Calculated properties

We ran ωB97M(2) with measured sublimation enthalpies and rev-vdW-DF2's formation energy of the solid on the reaction 2 Co(iPr-amd)2(g) + 9 Al(N(CH3)2)3(g) → Co2Al9(s) + 17 CH3CHCH2(g) + 35 HCN(g) + 93/2 H2(g) (iPr-amd: N,N'-diisopropylacetamidinate) (remark: the same calculation in ωB97M-V missed its lab check) and found that its reaction enthalpy at 298 K is 67.28 eV. We ran ωB97M-V//ωB97X-D3(BJ) on the gas-phase dissociation Cu(CNMe)⁺ → Cu⁺ + CNMe (CNMe: methyl isocyanide) (remark: not checked against measurements) and found that its energy change on dissociation at 0 K is 3.01 eV. When interstitial Be in monoclinic ZrO2 (P21/c) (in the lowest form on its migration path) is calculated with DFT (PBEsol) (remark: not checked against measurements), the lowest principal value of the force dipole tensor at defect charge q = +2, Fermi level at the top of the valence band (positive when it dilates the crystal) is -5.3 eV, the intermediate principal value of the force dipole tensor (elastic dipole, positive for dilation of the crystal) in the +2 charge state, EF at the valence band top is 1.2 eV and the maximum principal elastic dipole, charge +2, EF − E_VBM = 0 (positive for expansion) is 12.6 eV. When an O atom (in C9H17HfN2O3; bonded to O and C) of the adsorbed product of the step O-Hf(C5H5)(NMe2)2* + O3 → O-Hf(C5H5)(NMe2)(NMeCH2-OOOH)* (earlier: HfCp(NMe2)3 binds at O-H and loses NMe2 as HNMe2) on (-111)-oriented monoclinic HfO2 after surface hydroxylation (2.3 × 10¹⁴ terminal and 2.3 × 10¹⁴ bridging OH groups/cm²) (surface coverage 0.76 nm⁻²) is calculated with r2SCAN ΔSCF on r2SCAN+rVV10 geometries (remark: its lab check passed, but had no case like this; the product may have lower forms; less sure, as electrons probably drifted into a level that the hole pulls down), the oxygen 1s ionisation energy referred to the adsorbate-free surface's vacuum level after calibration against a single measured line is 538.69 eV, the EB(O 1s) − EB(substrate O 1s) is 3.49 eV and the relaxation contribution to the O 1s chemical shift with respect to the substrate peak is 0.84 eV. When the band of the symmetric Si-C stretch of CH3 bonded to Si (one mode per cell) at the reacting site after the step O-H* + SiMe3(NMe2) → O-SiMe3* + HNMe2 on fully passivated Ge(100)-2×1 with one OH on each dimer atom along one side of the row and one H on each along the other (1.3 nm² supercell) is calculated with rev-vdW-DF2 (remark: not checked against measurements; the product may have lower forms), the IR intensity per cell from the dynamic dipole normal to the surface is 0.5 km/mol. We ran HSE06 hybrid DFT on a pair made of a Sn-on-Zn substitution and a vacant Zn site in wurtzite zinc oxide (charge +1, spin 1/2, about C1 symmetry, nucleus: Sn with 5 O at 1.92 to 2.28 Å, part of the defect, 4.41 Å from the atom with the most spin) (remark: the isotropic part lacks core polarization) and found that its isotropic component of the tin-119 hyperfine tensor is 4.50 MHz and its ¹¹⁹Sn dipolar hyperfine coupling T (A∥ = a_iso + 2T) is -0.31 MHz. We ran PBE0-D3(BJ)//ωB97X-D3(BJ) on gaseous RuF3 (name: ruthenium trifluoride) (remark: not checked against measurements; a ground state's spin is unsure) and found that its ionization energy (adiabatic) is 10.60 eV. We ran HSE06 hybrid DFT on wurtzite ZnO with 2.08% uncompensated vacancies on the oxygen sublattice (fully relaxed Zn48O47 supercell) (remark: the same calculation in r2SCAN+rVV10 missed its lab check) and found that its ordinary component of the high-frequency dielectric tensor, E ⊥ c is 3.87 and its extraordinary component of the high-frequency dielectric tensor, E ∥ c is 3.93. When the reaction Ti(N(CH3)2)2* + H* → Ti(N(CH3)2)* + HN(CH3)2* on Si-terminated C54-TiSi2(111) is calculated with rev-vdW-DF2 (remark: this method puts whole depositions too far uphill), the energy of reaction with all species adsorbed separately is 0.17 eV. When the P_Mo substitutional defect at the (114) symmetric [1-10]-tilt grain boundary in C11b MoSi2 (substituting for Mo on the boundary plane, one solute atom per 0.81 nm²) is calculated with r2SCAN meta-GGA (remark: not checked against measurements; the solute relaxes over 1 Å off that site), the segregation energy relative to a substitutional site in bulk MoSi2 (negative = favorable segregation) is -2.23 eV. We ran rev-vdW-DF2//r2SCAN+rVV10 on the etch step (*O)2(*S)SiF + CH3F(g) → (*O)2SiF2 + *S(CH3) (CH3F breaking the Si-S back bond; S in place of one of the site's O neighbours) on (101) surface of α-cristobalite SiO2 with a single-silanol density of 4.9 nm⁻² (1.63 nm² supercell) (remark: not checked against measurements) and found that its adsorption energy ΔE_ads of the unreacted species (more negative = more strongly bound) is -0.37 eV and its reaction energy ΔE at the best site identified (product minus isolated reactants) is -0.45 eV. We ran B3LYP-D4/C-PCM on the third transition state in the aqueous cleavage of the Si-N bond of Si(OH)3-NHSiH3 (a cluster model of silicon nitride) by F⁻ (3 further explicit waters, etchant at 1 mol/L, associative path; at this point: H transfer) and found that its Si–N(leaving group) distance is 2.056 Å and its unsigned wavenumber of the imaginary mode is 727 1/cm. We ran HSE06 hybrid DFT on tetragonal KNb4O6 (P4/mmm) (crystal structure from r2SCAN) and found that its average Fermi velocity is 6.03 ×10⁵ m/s. When the reaction Ru(dmpd)2(g) + 3 CH3CH2OH(g) → Ru(s) + 3 CH3CHO(g) + 7 C2H4(g) (dmpd: 2,4-dimethylpentadienyl) is calculated with CCSD(T) with measured sublimation enthalpies, the reaction enthalpy at 298 K is 4.52 eV. When a pair made of a vacant Si site and H at an interstitial site in zinc-blende SiGe (F-43m) (ordered phase of the alloy, net charge 0, Cs point symmetry) is calculated with HSE06 at r2SCAN's lattice, the bond length r(H–Ge) at the defect centre (64-site cell, one-point Brillouin-zone sampling) is 1.541 Å. We ran ωB97M-V//r2SCAN+rVV10 with a CCSD(T) cluster correction on the etch step (*Si)GeF3 + HF(g) + H2O(g) → *SiH + GeF4(g) + H2O(g) (HF breaking the last Ge-Si back bond, with H2O as the proton's relay) on Si(111), with one H on each top Si atom (1.15 nm² cell) (remark: not checked against measurements) and found that its combined adsorption energy of the two reactant molecules before reaction (negative = exothermic) is -0.86 eV, its ΔE (separated reactants → separated products) is 0.29 eV, its reaction energy before product desorption, relative to the separated reactants is -0.29 eV and its energy change on desorption of both gaseous products is 0.58 eV. When amorphous Ir80P20 (melt-quenched, atoms at rest) is calculated with PBEsol + Kubo-Greenwood (remark: the same calculation in r2SCAN missed its lab check on glasses; a learned potential made the glass), the zero-temperature resistivity is 136 μΩ-cm. When the band of the rock of NH2 bonded to Si (2 modes per cell) at the reacting site before the step N-H* + SiMe2(NMe2)2 → N-SiMe2(NMe2)* + HNMe2 on β-Si3N4(0001) with NH2 and NH coverages of 6.0 and 6.0 nm⁻² (1.5 nm² supercell) is calculated with r2SCAN+rVV10 (remark: such values missed their lab check in r2SCAN+rVV10; less sure, as it couples to atoms that were held), the intensity-weighted band centre (harmonic) is 879 1/cm and the harmonic freq. (deuterated, H → D) is 705 1/cm. We ran ωB97M-V/SMD//B3LYP-D4 with 12 explicit outer waters plus a DLPNO-CCSD(T) correction found without them on the aqueous equilibrium [Sn(NH3)(H2O)5]²⁺ + NH3 ⇌ [Sn(NH3)2(H2O)2]²⁺ + 3 H2O (remark: the same calculation in ωB97M-V/SMD missed its lab check; the method's mean absolute error on like measurements is 2.3 log units) and found that its log₁₀ K_bind (25 °C) is 7.9. We ran PBEsol on r2SCAN+rVV10 geometries on an unsupported (101) slab of rutile GeO2 (space group P42/mnm) containing 6 cation layers (ε∥ = +2% (biaxial), no surface passivation) (remark: not checked against measurements) and found that its surface energy σ (mean of both faces, relative to the equally strained crystal) is 1.39 J/m², its energy relative to the bulk rutile (P42/mnm) phase without strain is 362.0 meV per cation, its energy of the equally strained crystal that it was cut from relative to the bulk rutile (P42/mnm) phase without strain is 13.1 meV per cation and its absolute electrostatic potential energy difference between the vacuum regions on either side of the slab is 0.00 eV. When O segregated at the Σ5 (310)[001] symmetric tilt grain boundary in fcc Cu (0.81 nm² per solute atom) is calculated with RPBE (remark: only its sign in r2SCAN was checked against measurements), the Rice-Wang embrittlement energy per solute atom, signed negative for embrittlers and positive for cohesion enhancers, solute at its lowest-energy site on either fracture surface is -1.10 eV. We ran DFT-LDA on polar orthorhombic (Pca21) Hf0.5Zr0.5O2 with Sc on 12.5% of the cation sites and Ta on 12.5% of the cation sites (stress-free, one quasi-random Hf12Zr12Sc4Ta4O64 cell, single domain, axis 1 the long one and 3 along the polarization as counted from fluorite) (remark: not checked against measurements) and found that its stress-form piezoelectric constant (e33) is -1.58 C/m2, its stress-form piezoelectric constant (e31) is -1.47 C/m2, its stress-form piezoelectric constant (e32) is -1.55 C/m2, its stress-form piezoelectric constant (e15) is -0.24 C/m2 and its stress-form piezoelectric constant (e24) is 0.71 C/m2. We ran HSE06 on r2SCAN geometries on an O atom (bonded to 3 In and 1 Ga at 2.09 to 2.27 Å) in amorphous In-Ga-Zn-O (In:Ga:Zn = 4:1:1) (pristine, quenched model 2) (remark: such values missed their lab check; a learned potential made the glass) and found that its nuclear quadrupole coupling constant C_Q of ¹⁷O is -3.69 MHz. When a C atom (in C3H10AlN; bonded to 3 H and N; one of 3 alike) of reacted AlH3(NMe3) (split into C3H11AlN (on Ni and Si) and H (on Si)) on bare Pnma-NiSi(010) (shortest cell edge along b) (surface coverage 0.89 nm⁻²) is calculated with PBEsol ΔSCF on r2SCAN+rVV10 geometries (remark: its lab check passed, but had no case like this; the thin slab distorts; the surface is metastable, as it has a lower form; other products may be lower; the hole is probably overscreened in this small cell), the C 1s BE (vs. EF, one-point calibration to experiment) is 286.85 eV.